Calculated properties

Q: What does PBE0-D3(BJ) give for gaseous Co(iPr-amd)2 (iPr-amd: N,N'-diisopropylacetamidinate)?
A: The shortest bond length from the central Co to a ligand N atom is 2.011 Å, the maximum cobalt-nitrogen bond distance, central atom to ligand is 2.016 Å, the q_IAO(Co) of the central atom is 1.19 e and the Bader partial charge on the central cobalt atom is 1.22 e.

Q: What does HSE06//r2SCAN+rVV10 give for the removal of one surface atom as H2O(g) on originally bare (010) face of alpha-MoO3 after uptake of 5.4 HF molecules per square nanometer (A = 1.29 nm² per surface cell) (remark: not checked against measurements; a rebuilt layer, which a real surface needn't reach; an upper bound; the slab may be too thin)?
A: The ΔE_rem (minimum over sites found, any ligands supplied by the surface) is 0.84 eV.

Task: estimate the DFT (PBEsol) result for Ni on Co's site in B20 CoSi in P213 (remark: not checked against measurements).
Answer: minimum principal component of the elastic dipole tensor (positive = expansive) 0.6 eV, middle principal value of the elastic dipole tensor P_ij (positive = expands the crystal) 0.6 eV and P_1 (elastic dipole principal values ordered P_1 ≥ P_2 ≥ P_3, positive for dilatation of the crystal) 1.5 eV

Q: What does rev-vdW-DF2 give for a 6-atom Mo cluster on monolayer 1T-SnS2 (lowest form found, unreacted with the surface) (remark: the same calculation in r2SCAN+rVV10 missed its lab check; rests on an intact structure that is metastable against reacting with the surface; the program warned about an electronic state; a cluster reacted with the surface in this method; the flat form isn't level)?
A: The cluster binding energy per atom vs. separated adatoms on the surface (positive = bound) is 0.18 eV, the formation energy per atom relative to the bulk metal is 1.69 eV, the cohesive energy per atom of the adsorbed cluster, including its bonding to the surface, vs. free atoms (positive = bound) is 5.07 eV and the energy to split into supported clusters of 3 and 3 atoms is 2.80 eV.

Q: What does HSE06 on r2SCAN+rVV10 geometries give for yttrium-doped Hf0.5Zr0.5O2 in the polar Pca2_1 phase, Y on 6.25% of cation sites with compensating V_O on 1.56% of O sites (Hf15Zr15Y2O63 SQS (one configuration), (001) film strained biaxially by 0%, collective polarization reversal with role reversal of polar and spacer layers) (remark: not checked against measurements)?
A: The ferroelectric switching energy barrier is 46.6 meV per formula unit.

Q: What does DFT (r2SCAN) give for arsenic on an indium site at an I1-type (0001) stacking fault in indium mononitride in P6_3mc (in the q = 0 charge state) (remark: the charge may not stay on the guest)?
A: The Q_Bader(As), site nearest the fault plane is 2.12 e, the distance between arsenic and its closest atom, for As on the site nearest the fault plane is 1.856 Å, the arsenic Bader net charge away from the fault (bulk-like site) is 2.12 e, the shortest interatomic distance to As at a site far from the fault is 1.856 Å and the relaxation volume at a bulk-like site far from the fault plane is -3.9 Å^3.

Task: estimate the RPBE//rev-vdW-DF2 result for the reaction SiFI3* → SiI3* + F* on Si-terminated C54-TiSi2(111) (remark: not checked against measurements).
Answer: reaction energy relative to isolated adsorbed species, without coadsorbate interactions -0.65 eV

Task: estimate the optB88-vdW//r2SCAN+rVV10 result for the reaction Si(nPr)(OMe)3 → C6H15O3Si* + H* (by C-H scission; Si(nPr)(OMe)3 = trimethoxy(propyl)silane) on W(110) (clean surface) (slab cell with a surface area of 1.13 nm²) (remark: r2SCAN+rVV10 missed its lab check on barriers).
Answer: transition-state energy referenced to the reactants at infinite separation -1.44 eV

Task: estimate the PBEsol ΔSCF on r2SCAN+rVV10 geometries result for a surface Ir atom (bonded to 9 Ir, and to 2 C of the adsorbate; 0.1 Å above the adsorbate-free surface's top heavy atom; one of 2 alike) beside intact adsorbed pyridine on bare Ir(111) slab (surface concentration Γ = 0.98 nm⁻²) (remark: its lab check passed, but had no case like this).
Answer: Ir 4f7/2 core-level binding energy relative to E_F (calibrated against one experimental peak) 60.62 eV and Ir 4f7/2 binding energy shift relative to the substrate peak -0.19 eV

Q: What does ωB97M-V//ωB97X-D3(BJ) give for the gas-phase dissociative electron attachment e⁻ + IrH(chd) → Ir(chd) + H⁻ (chd: 1,3-cyclohexadiene) (remark: not checked against measurements)?
A: The thermodynamic threshold energy at 0 K is 3.05 eV.

Task: estimate the HSE06 on r2SCAN geometries result for an In atom (neighbours O at 2.10, 2.13, 2.15, 2.18, 2.29 and 2.31 Å; nearest metal Zn at 3.10 Å; 4.4 Å from the defect) at an O vacancy holding one H (charge 0; as H on metal; the missing O was bonded to 1 In, 1 Ga and 1 Zn; nearest metals Ga at 1.6 Å, In at 1.8 Å, Ga at 2.6 Å, Ga at 3.5 Å and Ga at 3.6 Å) in amorphous InGaZnO4 (remark: not checked against measurements; a learned potential made the glass; the structure isn't a minimum in HSE06; this method's Ga and In couplings were 30 to 70% too small in two measured radicals; the isotropic part lacks core polarization; this form is never the stable one in HSE06).
Answer: isotropic hyperfine parameter a for In-115 60.4 MHz, ¹¹⁵In HFCC (smallest-magnitude principal component) 59.0 MHz, second-strongest principal hyperfine coupling to the indium-115 nucleus 59.4 MHz and ¹¹⁵In hyperfine interaction along the principal axis of strongest coupling 62.9 MHz

Q: What does rev-vdW-DF2//r2SCAN+rVV10 give for tetrakis(dimethylamido)hafnium adsorbed on a full inhibitor layer of diethyl sulfide (bound by Et2S → C4H9S* + ½ H2; 2.7 per nm²), less one molecule per cell, on bare Cu(111) (1.48 nm² cell) (remark: not checked against measurements)?
A: The molecular adsorption energy (negative if bound) is -0.85 eV.

Task: estimate the ωB97X-D3(BJ) result for the gas-phase reaction HfCpCl3 + Si(OH)3(Si(OH)3) → Hf(Si(OH)3)CpCl2 + SiCl(OH)3 (second reactant: a molecular model of an oxygen vacancy, which is an Si-Si bond; surface modeled: silica).
Answer: S(products) − S(reactants) at 298 K and 1 bar 1.7 J/(mol K) and ΣZPE(products) − ΣZPE(reactants) -2.1 kJ/mol

Task: estimate the PBE0-D3(BJ) result for gaseous SiCl2(NHMe2).
Answer: d_Si-Cl (central atom-ligand bond) 2.150 Å, d_Si-N (central atom-ligand bond) 2.027 Å, q_IAO of the central Si 0.48 e and q(Si) of the central atom from Bader analysis 1.52 e

Q: What does PBE0-D3(BJ)//ωB97X-D3(BJ) give for the gas-phase ion-pair formation e⁻ + guan → CH3CHNC(N(CH3)2)NCH(CH3)2⁺ + CH3⁻ + e⁻ (parent molecule: the neutral radical of the N,N'-diisopropyl-2-dimethylamidoguanidinato ligand) (remark: not checked against measurements)?
A: The thermodynamic threshold energy at 0 K is 8.17 eV.

Task: estimate the r2SCAN+rVV10 result for the reaction Ru(tmm)(CO)3 → Ru(tmm)(CO)2* + CO* (Ru(tmm)(CO)3 = tricarbonyl(trimethylenemethane)ruthenium) at a full inhibitor layer of pentanenitrile (bound by BuCN → C5H8N* + ½ H2; 2.5 per nm²), less one molecule per cell, on Ru(0001) (clean surface) (slab cell with a surface area of 1.57 nm²) (remark: not checked against measurements; the inhibitors move aside, over an unknown barrier).
Answer: reaction energy to the adsorbed products, relative to the separated reactants -3.37 eV

Q: What does RPBE-D3//r2SCAN+rVV10 give for OH adsorbed on hydroxylated monoclinic HfO2(-111), with 2.3 terminal OH, 2.3 bridging OH and 2.3 H2O per nm² (associative (non-dissociative) adsorption at 0.76 nm⁻²) (remark: not checked against measurements)?
A: The adsorbate binding energy E_b (more negative = stronger binding) is -1.25 eV.

Task: estimate the r2SCAN + Boltzmann transport with a constant mean free path result for La3Ni3Zn in Cmcm (r²SCAN geometry, a < b < c setting) (remark: this method missed its lab check; a component's sign depends on the scattering that is assumed).
Answer: ordinary Hall effect (OHE) coefficient in a weak a-axis magnetic field at 295 K (negative for electrons) -6.84 ×10⁻¹⁰ m³/C, ordinary Hall coefficient R_0 at 295 K in a weak field parallel to b (negative for electron-like carriers) 0.586 ×10⁻¹⁰ m³/C, R_H (ordinary, B → 0, B ∥ c, T = 295 K, negative if electron-like) -1.09 ×10⁻¹⁰ m³/C and ordinary R_H at 295 K (low-field limit, directional average, negative if electron-like) -2.45 ×10⁻¹⁰ m³/C

Task: estimate the ωB97M-V//ωB97X-D3(BJ) result for the gas-phase dissociation Re(O)H → ReO + H (remark: not checked against measurements; a ground state's spin is unsure; lacks the spin-orbit correction).
Answer: bond strength (BDE, 0 K) 3.09 eV

Q: What does PBE0-D3(BJ) give for the gas-phase reaction La(iPrCp)3 → La(iPrCp)2 + iPrCp?
A: The shortest La-C bond to the ligand that leaves, measured in the reactant before dissociation is 2.791 Å, the longest La-C bond length to the leaving ligand in the reactant is 2.870 Å, the Wiberg-Mayer bond order to the leaving group (total) is 1.04, the net Bader charge on the leaving group in the reactant is -0.62 e and the D_e to unrelaxed fragments is 465 kJ/mol.

Q: What does r2SCAN + transition-state theory give for interstitial H in amorphous In-Ga-Zn oxide (In:Ga:Zn = 1:2:1) (mean over samples) (remark: a learned potential made the glass; the activation energy is too high, to judge by measurements)?
A: The log10 of the defect diffusivity in cm²/s, charge +1, 100 °C is -19.0, the log10 of the defect diffusivity in cm²/s, charge +1, 200 °C is -15.3, the log10 of the defect diffusivity in cm²/s, charge +1, 300 °C is -12.9 and the log10 of the defect diffusivity in cm²/s, charge +1, 400 °C is -11.2.

Task: estimate the hybrid DFT (HSE06) result for substitutional Ag on the Zr site in m-zirconium(IV) oxide (most stable geometry for each charge state) (remark: not checked against measurements).
Answer: relaxation volume for q = -3, E_F at the VBM 11.0 Å^3, Ω_rel for q = -3 with E_F at the conduction-band minimum 12.8 Å^3, dE_f/dε_∥ ((001) biaxial strain, tension positive, charge state -3, E_F = E_VBM) -338 meV/% and strain coefficient of the formation energy for uniaxial stress along [100], tension positive, charge state q = -3, E_F = VBM -159 meV/%

Task: estimate the HSE06+D3(BJ)//r2SCAN+rVV10 result for a 6-atom Bi cluster on the bare α-Al2O3(0001) surface (putative global minimum, unreacted with the surface) (remark: the same calculation in r2SCAN+rVV10 missed its lab check).
Answer: cluster binding energy per atom vs. separated adatoms on the surface (positive = bound) 1.47 eV, cohesive energy per atom of the adsorbed cluster, including its bonding to the surface, vs. free atoms (positive = bound) 2.52 eV and energy to split into supported clusters of 4 and 2 atoms 0.91 eV

Q: What does transition-state theory on optB88-vdW//r2SCAN+rVV10 (no better than guessing on published processes) give for the initial uptake of bis(ethylcyclopentadienyl)ruthenium after the inhibitor 3-hexyne (100 Pa; a layer with a one-molecule gap in each cell wherever it stays) on clean Ru(0001) vs. amorphous Ta2O5 with 4.7 OH/nm² (p_precursor = 10 Pa) (remark: r2SCAN+rVV10 missed its lab check on sticking probabilities; first steps on ideal surfaces, not a film's selectivity; one patch of a glass that a learned potential made; the slab has a lower form; this approach missed its lab check on selectivity; uptake on Ru(0001) is rough)?
A: The log10 of the Ru(0001)/Ta2O5 uptake rate ratio at 350 °C is 0.2.